DFT results

formula & space group & case & functional & remark & result \\
\hline
ZrMo2O8 & Pmn21 & holes & HSE06 + spin-orbit coupling & - & S (300 K, doping 1e+18 cm⁻³) 706 uV/K; S (300 K, doping 1e+19 cm⁻³) 508 uV/K; S (300 K, doping 1e+20 cm⁻³) 312 uV/K; S (300 K, doping 1e+21 cm⁻³) 132 uV/K \\
ε-tantalum(III) nitride & P-62m & hole carriers & r2SCAN + spin-orbit coupling & The undoped crystal's own electrons and holes change the coefficient by 10 μV/K or more up to 10²⁰ per cm³ at 300 K, up to 10²¹ at 600 K and up to 10²¹ at 900 K, and the second set's often at heavier doping and lower temperature too. Those values, of which some even have their sign reversed, hang on the overlap, and on giving electrons and holes the same relaxation time. r2SCAN can close a real gap. HSE06 gives these bands no gap & S (300 K, doping 1e+18 cm⁻³) -1 uV/K; S (300 K, doping 1e+19 cm⁻³) -1 uV/K; S (300 K, doping 1e+20 cm⁻³) -1 uV/K; S (300 K, doping 1e+21 cm⁻³) 0 uV/K \\
Sn2Se3S & P-1 & conduction-band electrons & r2SCAN + spin-orbit coupling & The undoped crystal's own electrons and holes change the coefficient by 10 μV/K or more up to 10¹⁸ per cm³ at 600 K and up to 10¹⁹ at 900 K, and the second set's often at heavier doping and lower temperature too. Those values hang on the gap, and on giving electrons and holes the same relaxation time. r2SCAN usually makes a gap too narrow. HSE06 gives these bands a gap of 1.06 eV & S (300 K, doping 1e+18 cm⁻³) -467 uV/K; S (300 K, doping 1e+19 cm⁻³) -273 uV/K; S (300 K, doping 1e+20 cm⁻³) -107 uV/K; S (300 K, doping 1e+21 cm⁻³) -22 uV/K \\
SnPO3F & P21/c & holes & r2SCAN + spin-orbit coupling & - & S (300 K, doping 1e+18 cm⁻³) 566 uV/K; S (300 K, doping 1e+19 cm⁻³) 369 uV/K; S (300 K, doping 1e+20 cm⁻³) 186 uV/K; S (300 K, doping 1e+21 cm⁻³) 64 uV/K \\
Mg2OS & Pmmn & conduction-band electrons & HSE06 + spin-orbit coupling & - & S (300 K, doping 1e+18 cm⁻³) -437 uV/K; S (300 K, doping 1e+19 cm⁻³) -246 uV/K; S (300 K, doping 1e+20 cm⁻³) -93 uV/K; S (300 K, doping 1e+21 cm⁻³) -25 uV/K \\
cadmium metavanadate & C2/m & conduction-band electrons & r2SCAN + spin-orbit coupling & - & S (300 K, doping 1e+18 cm⁻³) -741 uV/K; S (300 K, doping 1e+19 cm⁻³) -543 uV/K; S (300 K, doping 1e+20 cm⁻³) -345 uV/K; S (300 K, doping 1e+21 cm⁻³) -152 uV/K \\
K2NaBP2 & C2/m & holes & r2SCAN + spin-orbit coupling & - & S (300 K, doping 1e+18 cm⁻³) 617 uV/K; S (300 K, doping 1e+19 cm⁻³) 419 uV/K; S (300 K, doping 1e+20 cm⁻³) 229 uV/K; S (300 K, doping 1e+21 cm⁻³) 60 uV/K \\
BaTa6O16 & Amm2 & hole carriers & r2SCAN + spin-orbit coupling & - & S (300 K, doping 1e+18 cm⁻³) 636 uV/K; S (300 K, doping 1e+19 cm⁻³) 438 uV/K; S (300 K, doping 1e+20 cm⁻³) 242 uV/K; S (300 K, doping 1e+21 cm⁻³) 64 uV/K \\
Hg4Se3S & Pmn21 & conduction-band electrons & r2SCAN + spin-orbit coupling & The undoped crystal's own electrons and holes change the coefficient by 10 μV/K or more up to 10¹⁸ per cm³ at 300 K, up to 10¹⁹ at 600 K and up to 10¹⁹ at 900 K, and the second set's often at heavier doping and lower temperature too. Those values hang on the gap, and on giving electrons and holes the same relaxation time. r2SCAN usually makes a gap too narrow. HSE06 gives these bands a gap of 0.01 eV & S (300 K, doping 1e+18 cm⁻³) -89 uV/K; S (300 K, doping 1e+19 cm⁻³) -61 uV/K \\
MgSb2Se4 & C2/m & conduction-band electrons & r2SCAN + spin-orbit coupling & The undoped crystal's own electrons and holes change the coefficient by 10 μV/K or more up to 10¹⁸ per cm³ at 900 K, and the second set's often at heavier doping and lower temperature too. Those values hang on the gap, and on giving electrons and holes the same relaxation time. r2SCAN usually makes a gap too narrow. HSE06 gives these bands a gap of 1.21 eV & S (300 K, doping 1e+18 cm⁻³) -351 uV/K; S (300 K, doping 1e+19 cm⁻³) -168 uV/K; S (300 K, doping 1e+20 cm⁻³) -56 uV/K \\
dilithium hexafluorozirconate & C2/c & conduction-band electrons & r2SCAN + spin-orbit coupling & The electrons are so heavy that they may hop rather than move in bands, which the calculation assumes & S (300 K, doping 1e+18 cm⁻³) -783 uV/K; S (300 K, doping 1e+19 cm⁻³) -585 uV/K; S (300 K, doping 1e+20 cm⁻³) -386 uV/K; S (300 K, doping 1e+21 cm⁻³) -187 uV/K \\
Bi2SeS2 & Immm & hole carriers & HSE06 + spin-orbit coupling & - & S (300 K, doping 1e+18 cm⁻³) 385 uV/K; S (300 K, doping 1e+19 cm⁻³) 204 uV/K; S (300 K, doping 1e+20 cm⁻³) 101 uV/K; S (300 K, doping 1e+21 cm⁻³) 40 uV/K \\
Na2TiOS2 & P21/c & hole carriers & r2SCAN + spin-orbit coupling & - & S (300 K, doping 1e+18 cm⁻³) 682 uV/K; S (300 K, doping 1e+19 cm⁻³) 484 uV/K; S (300 K, doping 1e+20 cm⁻³) 292 uV/K; S (300 K, doping 1e+21 cm⁻³) 125 uV/K \\
SbP3O9 & Cc & hole carriers & HSE06 + spin-orbit coupling & The holes are so heavy that they may hop rather than move in bands, which the calculation assumes & S (300 K, doping 1e+18 cm⁻³) 740 uV/K; S (300 K, doping 1e+19 cm⁻³) 541 uV/K; S (300 K, doping 1e+20 cm⁻³) 343 uV/K; S (300 K, doping 1e+21 cm⁻³) 143 uV/K \\
CsGa3 & I-4m2 & hole carriers & HSE06 + spin-orbit coupling & - & S (300 K, doping 1e+18 cm⁻³) 525 uV/K; S (300 K, doping 1e+19 cm⁻³) 330 uV/K; S (300 K, doping 1e+20 cm⁻³) 157 uV/K; S (300 K, doping 1e+21 cm⁻³) 44 uV/K \\
CdZn2O3 & Cc & hole carriers & HSE06 + spin-orbit coupling & - & S (300 K, doping 1e+18 cm⁻³) 661 uV/K; S (300 K, doping 1e+19 cm⁻³) 464 uV/K; S (300 K, doping 1e+20 cm⁻³) 274 uV/K; S (300 K, doping 1e+21 cm⁻³) 107 uV/K \\
Hf3ZrO8 & P-1 & hole carriers & HSE06 + spin-orbit coupling & - & S (300 K, doping 1e+18 cm⁻³) 678 uV/K; S (300 K, doping 1e+19 cm⁻³) 480 uV/K; S (300 K, doping 1e+20 cm⁻³) 287 uV/K; S (300 K, doping 1e+21 cm⁻³) 110 uV/K \\
FeSi-type rhodium monosilicide & - & hole carriers & r2SCAN + spin-orbit coupling & The undoped crystal's own electrons and holes change the coefficient by 10 μV/K or more up to 10²¹ per cm³ at 300 K, up to 10²¹ at 600 K and up to 10²¹ at 900 K, and the second set's often at heavier doping and lower temperature too. Those values hang on the overlap, and on giving electrons and holes the same relaxation time. HSE06 gives these bands no gap & S (300 K, doping 1e+18 cm⁻³) 15 uV/K; S (300 K, doping 1e+19 cm⁻³) 16 uV/K; S (300 K, doping 1e+20 cm⁻³) 18 uV/K; S (300 K, doping 1e+21 cm⁻³) 34 uV/K \\
Ruddlesden-Popper rubidium tetrachlorocadmate & - & conduction-band electrons & r2SCAN + spin-orbit coupling & - & S (300 K, doping 1e+18 cm⁻³) -415 uV/K; S (300 K, doping 1e+19 cm⁻³) -224 uV/K; S (300 K, doping 1e+20 cm⁻³) -79 uV/K \\
Ba2Ca2P2Se & I4/mmm & hole carriers & HSE06 + spin-orbit coupling & - & S (300 K, doping 1e+18 cm⁻³) 543 uV/K; S (300 K, doping 1e+19 cm⁻³) 344 uV/K; S (300 K, doping 1e+20 cm⁻³) 148 uV/K; S (300 K, doping 1e+21 cm⁻³) 38 uV/K \\
Ba3TiSn2O9 & P-3m1 & hole carriers & r2SCAN + spin-orbit coupling & - & S (300 K, doping 1e+18 cm⁻³) 736 uV/K; S (300 K, doping 1e+19 cm⁻³) 538 uV/K; S (300 K, doping 1e+20 cm⁻³) 341 uV/K; S (300 K, doping 1e+21 cm⁻³) 154 uV/K \\
Th2N2Te & I4/mmm & conduction-band electrons & HSE06 + spin-orbit coupling & - & S (300 K, doping 1e+18 cm⁻³) -708 uV/K; S (300 K, doping 1e+19 cm⁻³) -509 uV/K; S (300 K, doping 1e+20 cm⁻³) -313 uV/K; S (300 K, doping 1e+21 cm⁻³) -125 uV/K \\
monoclinic dibarium magnesium disilicate & - & hole carriers & HSE06 + spin-orbit coupling & - & S (300 K, doping 1e+18 cm⁻³) 699 uV/K; S (300 K, doping 1e+19 cm⁻³) 500 uV/K; S (300 K, doping 1e+20 cm⁻³) 303 uV/K; S (300 K, doping 1e+21 cm⁻³) 121 uV/K \\
RbSc5Te8 & C2/m & conduction-band electrons & HSE06 + spin-orbit coupling & - & S (300 K, doping 1e+18 cm⁻³) -537 uV/K; S (300 K, doping 1e+19 cm⁻³) -342 uV/K; S (300 K, doping 1e+20 cm⁻³) -164 uV/K; S (300 K, doping 1e+21 cm⁻³) -42 uV/K \\
W2MoTe4Se2 & P3m1 & conduction-band electrons & HSE06 + spin-orbit coupling & - & S (300 K, doping 1e+18 cm⁻³) -422 uV/K; S (300 K, doping 1e+19 cm⁻³) -232 uV/K; S (300 K, doping 1e+20 cm⁻³) -71 uV/K \\
Ba2P2TeO9 & P-1 & hole carriers & r2SCAN + spin-orbit coupling & - & S (300 K, doping 1e+18 cm⁻³) 686 uV/K; S (300 K, doping 1e+19 cm⁻³) 487 uV/K; S (300 K, doping 1e+20 cm⁻³) 289 uV/K; S (300 K, doping 1e+21 cm⁻³) 89 uV/K \\
PbZrO3 & Pnma & electrons & r2SCAN + spin-orbit coupling & - & S (300 K, doping 1e+18 cm⁻³) -395 uV/K; S (300 K, doping 1e+19 cm⁻³) -206 uV/K; S (300 K, doping 1e+20 cm⁻³) -74 uV/K; S (300 K, doping 1e+21 cm⁻³) -38 uV/K \\
strontium dioxide & C2/c & conduction-band electrons & HSE06 + spin-orbit coupling & - & S (300 K, doping 1e+18 cm⁻³) -548 uV/K; S (300 K, doping 1e+19 cm⁻³) -352 uV/K; S (300 K, doping 1e+20 cm⁻³) -180 uV/K; S (300 K, doping 1e+21 cm⁻³) -115 uV/K \\
In2GeTe4 & I-42m & hole carriers & HSE06 + spin-orbit coupling & - & S (300 K, doping 1e+18 cm⁻³) 546 uV/K; S (300 K, doping 1e+19 cm⁻³) 359 uV/K; S (300 K, doping 1e+20 cm⁻³) 169 uV/K; S (300 K, doping 1e+21 cm⁻³) 36 uV/K \\
lutetium orthoniobate & P2/c & hole carriers & r2SCAN + spin-orbit coupling & - & S (300 K, doping 1e+18 cm⁻³) 615 uV/K; S (300 K, doping 1e+19 cm⁻³) 418 uV/K; S (300 K, doping 1e+20 cm⁻³) 232 uV/K; S (300 K, doping 1e+21 cm⁻³) 110 uV/K \\
Sr2InGaS5 & Cmc21 & conduction-band electrons & HSE06 + spin-orbit coupling & - & S (300 K, doping 1e+18 cm⁻³) -446 uV/K; S (300 K, doping 1e+19 cm⁻³) -255 uV/K; S (300 K, doping 1e+20 cm⁻³) -107 uV/K; S (300 K, doping 1e+21 cm⁻³) -34 uV/K \\
TaNiB2 & Pnma & hole carriers & HSE06 + spin-orbit coupling & - & S (300 K, doping 1e+18 cm⁻³) 3 uV/K; S (300 K, doping 1e+19 cm⁻³) 4 uV/K; S (300 K, doping 1e+20 cm⁻³) 4 uV/K; S (300 K, doping 1e+21 cm⁻³) 5 uV/K \\